Simulation summary

Task: estimate the PBEsol result for Y2Se3 (P-3m1).
Answer: formation energy -1.8 eV/atom

Q: What does HSEsol give for Mg3CdZr4Zn4 (I4mm, tetragonal)?
A: The density of states within about 0.4 eV of the Fermi level is 0.443 states/eV per atom and the energy of mixing from MgZrZn and CdZrZn in the P4/nmm structure is -15.38 meV/atom.

Task: estimate the LDA result for RbLiZrF6 (P312) (on the lattice of CsLiZrF6).
Answer: calculated band gap 6.9 eV

Task: estimate the PBEsol result for AlBP2 (P-4m2, tetragonal) (+1% biaxial strain parallel to (001)).
Answer: volume 16 Å³/atom

Task: estimate the WC result for ordered Sn0.25Ge0.75 (P-4m2, tetragonal).
Answer: calculated band gap 0.0 eV

Q: What does PBEsol give for Cu2In (Cmcm, orthorhombic) (pressure: 4 GPa) (remark: without LO-TO splitting)?
A: The highest zone-center phonon is 230 cm-1.

Task: estimate the r²SCAN result for SrMgPdGe2 (I-4m2, tetragonal).
Answer: resistivity from phonons at 300 K (in the basal plane) 16.23 μΩ cm, resistivity from phonons at 300 K (along c) 18.96 μΩ cm, electron-phonon coupling constant λ 0.266 and electrons' mean free path at 300 K 12.06 nm

Task: estimate the PBEsol result for Ta3Nb4 (I4/mmm, tetragonal) (-2.4% biaxial strain parallel to (001), zero out-of-plane strain).
Answer: density of states within about 0.2 eV of the Fermi level 1.385 states/eV per atom, energy relative to the unstrained cell 27.04 meV/atom and mean in-plane stress, positive in tension -11.14 GPa

Task: estimate the Stillinger-Weber (force field) result for Cd4Zn2SSe5 (P3m1).
Answer: elastic constant C44 28.35 GPa, Poisson's ratio (Hill average) 0.271, longitudinal speed of sound in a polycrystal 4.364 km/s, transverse speed of sound in a polycrystal 2.445 km/s and elastic Debye temperature 275.4 K

Task: estimate the PBEsol result for Cd2HgMnS4 (R3m, rhombohedral) (remark: not the ground state).
Answer: magnetic moment 0.6 μB/atom

Q: What does BEEF-vdW give for TiLi2 (P6/mmm, hexagonal)?
A: The elastic Debye temperature is 378.9 K.

Task: estimate the PET-MAD-S 1.6 (machine-learned potential) result for AlInGaBSb3As (Pm, monoclinic).
Answer: formation energy 0.0 eV/atom